{"formula": "Y2Fe2B2C", "sg": "C2/m", "xc": "r2SCAN+SOC", "orbital magnetic moment of iron with spins along the b axis [μ_B]": 0.018, "mL(Fe) with the spin axis along [1 0 0.43] [μ_B]": 0.012}
{"formula": "MgCoP", "sg": "P4/nmm", "xc": "r2SCAN+SOC", "orbital contribution to the Co magnetic moment with spins oriented along the c axis [μ_B]": 0.024, "orbital contribution to the P magnetic moment with spins oriented along the c axis [μ_B]": 0.003, "cobalt orbital moment m_orb for S ∥ a [μ_B]": 0.014, "phosphorus orbital moment m_orb for S ∥ a [μ_B]": 0.003}